Computed values

BiOF (Pbcm) by r2SCAN meta-GGA -> nearest neighbours (Bi–O) 2.25 Å, nearest neighbours (Bi–F) 2.50 Å
Al₄₅V₇ (C2/m) by r2SCAN meta-GGA -> formation energy -0.16 eV/atom
C₆H₂CdN₂O₄ (P2₁/c) by r2SCAN+rVV10 -> electron effective mass 6.80 m_e
CuMgBaGe₂ (I4̄m2) by r2SCAN meta-GGA -> states at the Fermi level per eV per atom of its element (Ba 5d) 0.25, states at the Fermi level per eV per atom of its element (Cu 3d) 0.12, states at the Fermi level per eV per atom of its element (Ge 4s) 0.020, states at the Fermi level per eV per atom of its element (Ge 4p) 0.43
Sc₃Ge₂S (Immm) by r2SCAN meta-GGA -> states at the Fermi level 0.42 per eV per atom
CsGaCl4 (Pnma) by r2SCAN+rVV10 -> energy above hull 0.0 meV/atom, cohesive energy 3.36 eV/atom, density 3.04 g/cm³
MnCs₂Cl₄ (P2₁/m) by r2SCAN+U+rVV10 shifted to the HSE06 gap -> onset of direct absorption at 1 per μm 5.70 eV, computed onset above band gap 0.35 eV, onset of direct absorption at 10 per μm 6.59 eV, direct absorption at 589 nm 0.00 per μm, efficiency of an ideal solar cell 0.5 μm thick by direct absorption 0.0 %
VCa₂F₈ (C2/m) by r2SCAN+U -> site moments (V) 0.77 μB
MnDySi (Pnma) by r2SCAN meta-GGA -> states at the Fermi level 0.73 per eV per atom
Mn₃LaCa₂O₉ (Pnma) by HSE06 hybrid DFT -> computed band gap 0.00 eV
ZnNiPdO4 (Imma) by r2SCAN+U -> volume 10.8 Å³/atom
half-Heusler FeTaSb by r2SCAN shifted to the HSE06 gap -> refractive index at long wavelengths 4.08, electronic permittivity 16.7, refractive index at 589 nm 4.86, onset of direct absorption at 1 per μm 2.45 eV, computed onset above band gap 0.87 eV, onset of direct absorption at 10 per μm 2.81 eV